We ran r2SCAN with semicore states on an O atom (bonded to 1 In, 1 Ga and 1 Zn at 1.80 to 2.06 Å) in low-density a-InGaZnO₄ (ρ = 5.24 g/cm³) (non-defective cell, melt-quench realization 4) (remark: such values missed their lab check; a learned potential made the glass) and found that its ¹⁷O NMR quadrupolar coupling parameter C_Q is 5.03 MHz.

When an O atom (bonded to 1 In, 1 Ga and 1 Zn; 2.57 Å from the defect) at interstitial H (charge -1; as H on metal; nearest metals Ga at 1.6 Å, In at 2.2 Å, Zn at 2.5 Å, In at 3.4 Å and Ga at 3.5 Å) in amorphous InGaZnO_x (In/Ga/Zn molar ratio 1/1/4) is calculated with HSE06 on r2SCAN geometries (remark: such values missed their lab check; a learned potential made the glass; usually not the lowest form at this charge; includes a lasting rearrangement of the glass), the ¹⁷O NMR quadrupolar coupling parameter C_Q is 5.50 MHz.

We ran r²SCAN on an O atom (bonded to 2 Ga and 1 Zn; 3.47 Å from the defect) at interstitial H (charge -1; as a hydroxyl; nearest metals Zn at 2.5 Å, Zn at 2.6 Å, Zn at 2.7 Å, Ga at 2.8 Å and Ga at 2.8 Å) in amorphous InGaZnO_x (In/Ga/Zn molar ratio 1/3/6) (remark: such values missed their lab check; a learned potential made the glass; metals trap two of the electrons, and in HSE06 such forms are almost never as stable as charge +1) and found that its ¹⁷O NMR quadrupolar coupling parameter C_Q is 4.46 MHz and its EFG asymmetry parameter η is 0.58.